interstitial O near the interface of HfO2/SiO2 on Si(110), 1.1 Å into the amorphous HfO2 from interface 3, the second interface of SiO2 with HfO2, bonded to 3 Hf + 1 O at charge 0, bonded to 2 Hf at charge -2 by TASK (remark: one site in one model; shallow levels aren't counted; its depth differs with its charge) → stable charge across the gap of Si -2 e